Calculated properties

formula	symmetry	system	method	remark	result
4H-silicon carbide	P6₃mc, hexagonal	iron replacing silicon (Fe_Si), Si(h) site, total magnetization 5 μ_B (q = -1) and 4 μ_B (q = -2)	DD-r²SCAN	such values missed their lab check	vertical emission energy if radiative (electron capture at charge -1) 0.12 eV; vertical photoionization energy (electron release from charge -2) 0.65 eV; vertical emission energy if radiative (hole capture at charge -2) 2.85 eV; vertical photoionization energy (hole release from charge -1) 3.38 eV
A-lanthanum oxide	-	silicon replacing lanthanum (Si_La), total magnetic moment 1 μB for q = 0 and 0 μB for q = -1, metastable configuration at q = 0	DD-r²SCAN	one charge is never the lowest (negative U); the host also self-traps holes; such values missed their lab check	vertical emission energy if radiative (hole capture at charge -1) 2.80 eV; vertical photoionization energy (hole release from charge 0) 5.57 eV
monoclinic hafnium oxide	P2₁/c, monoclinic	yttrium–hydrogen defect pair (Y_Hf–Hᵢ), total magnetic moment 1 μB for q = -1 and 0 μB for q = -2, metastable configuration at q = -1	HSE06	one charge is never the lowest (negative U); the pair isn't bound at some charges; the host also self-traps holes; such energies were too low in their lab check	vertical emission energy if radiative (hole capture at charge -2) 1.15 eV; vertical photoionization energy (hole release from charge -1) 4.88 eV
rutile titanium dioxide	P4₂/mnm, tetragonal	molybdenum replacing titanium (Mo_Ti), total magnetic moment 2 μB for q = 0 and 3 μB for q = -1, metastable configuration at q = 0	DD-r²SCAN	depends on the cell's size; the host also self-traps holes; such values missed their lab check	vertical emission energy if radiative (hole capture at charge -1) 2.02 eV; vertical photoionization energy (hole release from charge 0) 3.38 eV
C-type yttrium oxide	-	nitrogen replacing oxygen (N_O), spin state with total moment 2 μB for defect charge +3 and 1 μB for defect charge +2	DD-r²SCAN	it has rearranged away from the named sites; one charge is never the lowest (negative U); such values missed their lab check	vertical emission energy if radiative (electron capture at charge +3) 3.54 eV; vertical photoionization energy (electron release from charge +2) 6.33 eV
InGaZnO₄ (IGZO)	P2/m, monoclinic	silicon–vacancy defect pair (Si_Ga–Vac_In), cation-ordered structure, In site coordinated by 6 O, average distance 2.19 Å, total magnetic moment 1 μB for q = -1 and 0 μB for q = -2	HSE06	such energies were too low in their lab check	vertical emission energy if radiative (electron capture at charge -1) 0.53 eV; vertical photoionization energy (hole release from charge -1) 2.49 eV
beta-Ga2O3	C2/m	C on O's site next to a vacancy of O, on the O site with 3 Ga neighbours at a mean 1.91 Å and the O site with 4 Ga neighbours at a mean 2.01 Å, net spin 1 μB at charge -1 and 0 μB at charge -2, in a metastable form at charge -2	HSE06	one charge is never the lowest (negative U); the host also self-traps holes; such energies were too low in their lab check	vertical emission energy if radiative (hole capture at charge -2) 2.80 eV
α-quartz SiO2	P3221	B on Si's site next to Ge on Si's site, net spin 2 μB at charge +1 and 1 μB at charge 0, in a metastable form at charge 0	HSE06	such energies were too low in their lab check	vertical emission energy if radiative (electron capture at charge +1) 6.14 eV; vertical photoionization energy (hole release from charge +1) 1.69 eV
zinc-blende GaAs	F-43m	Rh on Ga's site, net spin 0 μB at charge +2 and 1 μB at charge +1	HISS	one charge would lose its carrier to a band; such values missed their lab check	vertical emission energy if radiative (electron capture at charge +2) 1.56 eV; vertical photoionization energy (hole release from charge +2) 0.16 eV
bixbyite indium oxide	-	carbon–hydrogen defect pair (C_O–Hᵢ), spin state with total moment 1 μB for defect charge +2 and 0 μB for defect charge +1	HSE06	it has rearranged away from the named sites; one charge is never the lowest (negative U); a lower electronic state was found; the host also self-traps holes; such energies were too low in their lab check	vertical emission energy if radiative (hole capture at charge +1) 1.13 eV
wurtzite aluminum nitride	-	hafnium–vacancy defect pair (Hf_Al–Vac_N), spin state with total moment 0 μB for defect charge +2 and 1 μB for defect charge +1	r2SCAN	the pair isn't bound at some charges; such energies were too low in their lab check	vertical emission energy if radiative (electron capture at charge +2) 1.94 eV; vertical photoionization energy (electron release from charge +1) 3.36 eV; vertical emission energy if radiative (hole capture at charge +1) 1.55 eV; vertical photoionization energy (hole release from charge +2) 2.97 eV
diamond cubic Si	Fd-3m	Sb on Si's site next to interstitial C, net spin 0 μB at charge +1 and 1 μB at charge 0	r2SCAN	such energies were too low in their lab check	vertical emission energy if radiative (electron capture at charge +1) 0.30 eV; vertical photoionization energy (electron release from charge 0) 0.56 eV; vertical emission energy if radiative (hole capture at charge 0) 0.21 eV; vertical photoionization energy (hole release from charge +1) 0.47 eV
C (carbon)	Fd3̄m, cubic	germanium–hydrogen defect pair (Ge_C–Hᵢ), total magnetic moment 1 μB for q = 0 and 0 μB for q = -1, metastable configuration at q = 0	HSE06	the pair isn't bound at some charges; such energies were too low in their lab check	vertical emission energy if radiative (electron capture at charge 0) 1.26 eV; vertical photoionization energy (electron release from charge -1) 1.56 eV; vertical emission energy if radiative (hole capture at charge -1) 3.74 eV; vertical photoionization energy (hole release from charge 0) 4.03 eV
bixbyite scandium oxide	-	aluminum replacing scandium (Al_Sc), 6-fold O-coordinated Sc site, mean distance 2.12 Å, total magnetic moment 1 μB for q = +1 and 0 μB for q = 0, metastable configuration for q = 0	HISS	such values missed their lab check	vertical emission energy if radiative (electron capture at charge +1) 3.84 eV; vertical photoionization energy (hole release from charge +1) 2.81 eV
β-silicon nitride	-	phosphorus–oxygen defect pair (P_Si–Oᵢ), total magnetic moment 0 μB for q = +1 and 1 μB for q = 0, metastable configuration at q = +1	DD-r²SCAN	it has rearranged away from the named sites; a lower electronic state was found; the pair isn't bound at some charges; such values missed their lab check	vertical emission energy if radiative (electron capture at charge +1) 1.95 eV; vertical photoionization energy (hole release from charge +1) 5.01 eV
argutite (germanium dioxide)	-	iridium replacing germanium (Ir_Ge), spin state with total moment 1 μB for defect charge 0 and 0 μB for defect charge -1	HSE06	such energies were too low in their lab check	vertical emission energy if radiative (electron capture at charge 0) 0.23 eV; vertical photoionization energy (electron release from charge -1) 1.73 eV; vertical emission energy if radiative (hole capture at charge -1) 2.05 eV; vertical photoionization energy (hole release from charge 0) 3.55 eV
h-BN	P63/mmc	interstitial H, net spin 0 μB at charge +1 and 1 μB at charge 0	HISS	one charge is never the lowest (negative U); such values missed their lab check	vertical emission energy if radiative (electron capture at charge +1) 0.62 eV; vertical photoionization energy (electron release from charge 0) 5.66 eV; vertical emission energy if radiative (hole capture at charge 0) 0.60 eV; vertical photoionization energy (hole release from charge +1) 5.64 eV
Si₂N₂O (disilicon dinitride oxide)	Cmc2₁, orthorhombic	titanium replacing silicon (Ti_Si), spin state with total moment 0 μB for defect charge 0 and 1 μB for defect charge -1	r2SCAN	such energies were too low in their lab check	vertical emission energy if radiative (electron capture at charge 0) 0.82 eV; vertical photoionization energy (electron release from charge -1) 2.62 eV; vertical emission energy if radiative (hole capture at charge -1) 3.00 eV; vertical photoionization energy (hole release from charge 0) 4.81 eV
zinc blende boron arsenide	-	chromium replacing boron (Cr_B), spin state with total moment 3 μB for defect charge 0 and 4 μB for defect charge -1	HISS	such values missed their lab check	vertical emission energy if radiative (electron capture at charge 0) 0.80 eV; vertical photoionization energy (electron release from charge -1) 1.14 eV; vertical emission energy if radiative (hole capture at charge -1) 1.01 eV; vertical photoionization energy (hole release from charge 0) 1.35 eV
zircon (ZrSiO₄)	-	nitrogen replacing oxygen (N_O), total magnetic moment 0 μB for q = +5 and 1 μB for q = +4, metastable configuration at q = +4	HISS	it has rearranged away from the named sites; the same atoms are lower as another defect; an unsure charge correction; such values missed their lab check	vertical emission energy if radiative (electron capture at charge +5) 4.17 eV; vertical photoionization energy (hole release from charge +5) 3.24 eV
wurtzite GaN	P63mc	vacancy of Ga next to interstitial F, net spin 1 μB at charge +1 and 2 μB at charge 0	HSE06	the spin is unsure; may be a broken-symmetry spin state; the same atoms are lower as another defect; such energies were too low in their lab check	vertical emission energy if radiative (electron capture at charge +1) 1.64 eV; vertical photoionization energy (electron release from charge 0) 2.75 eV; vertical emission energy if radiative (hole capture at charge 0) 0.46 eV; vertical photoionization energy (hole release from charge +1) 1.57 eV
corundum (alumina)	-	arsenic replacing oxygen (As_O), spin state with total moment 1 μB for defect charge +2 and 0 μB for defect charge +1	HSE06	one charge is never the lowest (negative U); such energies were too low in their lab check	vertical emission energy if radiative (electron capture at charge +2) 3.63 eV; vertical photoionization energy (electron release from charge +1) 6.44 eV; vertical emission energy if radiative (hole capture at charge +1) 1.67 eV; vertical photoionization energy (hole release from charge +2) 4.48 eV
zinc blende cadmium telluride	-	ruthenium replacing cadmium (Ru_Cd), total magnetic moment 3 μB for q = +1 and 4 μB for q = 0, metastable configuration at q = +1	DD-r²SCAN	a lower electronic state was found; such values missed their lab check	vertical emission energy if radiative (electron capture at charge +1) 1.30 eV; vertical photoionization energy (hole release from charge +1) 0.50 eV
hafnon (hafnium silicate)	-	vanadium replacing hafnium, spin state with total moment 0 μB for defect charge +1 and 1 μB for defect charge 0	HISS	such values missed their lab check	vertical emission energy if radiative (electron capture at charge +1) 6.19 eV; vertical photoionization energy (electron release from charge 0) 8.03 eV; vertical emission energy if radiative (hole capture at charge 0) 0.18 eV; vertical photoionization energy (hole release from charge +1) 2.01 eV
m-zirconia	-	nitrogen replacing oxygen (N_O), 3-fold Zr-coordinated O site, mean distance 2.09 Å, total magnetic moment 1 μB for q = +4 and 0 μB for q = +3, metastable configuration for q = +4	HISS	it has rearranged away from the named sites; one charge is never the lowest (negative U); the spin is unsure; the host also self-traps holes; such values missed their lab check	vertical emission energy if radiative (hole capture at charge +3) 0.50 eV; vertical photoionization energy (hole release from charge +4) 3.39 eV
antiferrodistortive strontium titanate	-	rhodium replacing titanium (Rh_Ti), spin state with total moment 2 μB for defect charge +1 and 1 μB for defect charge 0	HISS	depends on the cell's size; may include a distortion of the host itself; such values missed their lab check	vertical emission energy if radiative (electron capture at charge +1) 1.95 eV; vertical photoionization energy (electron release from charge 0) 3.88 eV; vertical emission energy if radiative (hole capture at charge 0) 0.17 eV; vertical photoionization energy (hole release from charge +1) 2.11 eV
ordered Hf₀.₅Zr₀.₅O₂	Pc, monoclinic	titanium replacing hafnium (Ti_Hf), spin state with total moment 1 μB for defect charge +1 and 0 μB for defect charge 0	HSE06	the same atoms are lower as another defect; such energies were too low in their lab check	vertical emission energy if radiative (electron capture at charge +1) 3.56 eV
zinc blende aluminum arsenide	F4̄3m, cubic	hydrogen in an interstitial position (Hᵢ), spin state with total moment 1 μB for defect charge 0 and 0 μB for defect charge -1	HISS	one charge is never the lowest (negative U); such values missed their lab check	vertical emission energy if radiative (electron capture at charge 0) 0.71 eV; vertical photoionization energy (hole release from charge 0) 1.67 eV
cubic gallium phosphide	-	tantalum replacing gallium (Ta_Ga), spin state with total moment 0 μB for defect charge +2 and 1 μB for defect charge +1	DD-r²SCAN	such values missed their lab check	vertical emission energy if radiative (electron capture at charge +2) 1.90 eV; vertical photoionization energy (electron release from charge +1) 2.16 eV; vertical emission energy if radiative (hole capture at charge +1) 0.19 eV; vertical photoionization energy (hole release from charge +2) 0.46 eV